Ti-In compound TiIn in Pmma, (110) surface plane, film 10.2 angstroms in thickness by mTASK => density of states within about 0.2 eV of the Fermi level 0.725 states/eV per atom
Ti4O5 in I4/m, Cd substituting for Ti, 1 in 16 by r²SCAN (remark: doubtful: the cells may differ in a second way, such as a distortion that only some of them made, so their differences needn't come from the stated change) => lattice constant a 6.690 Å, lattice constant c 4.133 Å, change in volume per atom 2.604 %
HfWSi in Pnma, Al substituting for Si, 1 in 8 by HSE => density of states within about 0.4 eV of the Fermi level 0.281 states/eV per atom
Li₄SSe in P4/mmm, (101) surface plane, film 16.7 angstroms in thickness by HSE => computed smallest direct gap 4.141 eV
In₃GaP₃Sb in Amm2, (010) surface plane, film 8.4 angstroms in thickness by GGA-PBEsol => surface energy 0.69 J/m²
Zn₆S₅Te in C2 by HISS => electron effective mass 0.20 electron masses
Sc-Ir-Ni-In compound ScIrNiIn in F4̄3m, neutral antisite scandium on the iridium sublattice, 32-atom host supercell, chemical potentials taken from the elemental phases by GGA-PBEsol => formation energy 1.83 eV
SrCoAsO₆ in P312 by HSE => volume 12.3 Å³ per atom
Ti-Cu-Al-Ga compound Ti₄Cu₄Al₂₃Ga in Fmmm by r²SCAN => lattice constant a 10.88 Å, lattice constant b 11.09 Å, lattice constant c 16.22 Å
Sc₄BiSe₃ (scandium bismuth selenide) in Pmmm, neutral selenium vacancy (site 1 of 2), 32-atom simulation cell by r²SCAN => mean outward shift of the defect site's first shell of neighbours 0.006 Å, largest shift of a host atom 0.075 Å
Sr-Pd-In-Ga compound SrPdInGa₃ in Cmcm by r²SCAN => density of states within about 0.4 eV of the Fermi level 0.344 states/eV per atom, shear modulus (Hill average) 32.23 GPa, Young's modulus (Hill average) 82.09 GPa, Poisson's ratio (Hill average) 0.273, longitudinal speed of sound in a polycrystal 3.885 km/s, transverse speed of sound in a polycrystal 2.169 km/s
L12 Fe₃Ni by WC => magnetic moment 1.53 μB per atom
YPd2Au8 in C2/m, (100) surface, 7.2 Å film by r²SCAN => computed band gap 0.00 eV
Hf-Zn compound Hf₃Zn₂ in P4/mmm, (101) surface plane, film 9.5 angstroms in thickness by WC => density of states within about 0.2 eV of the Fermi level 0.899 states/eV per atom
Y₄CSeS₂ in P2/m, iodine-on-sulfur substitution (site 2 of 2), 1 out of 8 by HSE => density of states within about 0.4 eV of the Fermi level 0.246 states/eV per atom
Sc₄STe₅ in C2/m by GGA-PBEsol => density of states within about 0.2 eV of the Fermi level 0.294 states/eV per atom, shear modulus (Hill average) 25.12 GPa, Young's modulus (Hill average) 62.52 GPa, Poisson's ratio (Hill average) 0.244, longitudinal speed of sound in a polycrystal 3.717 km/s, transverse speed of sound in a polycrystal 2.163 km/s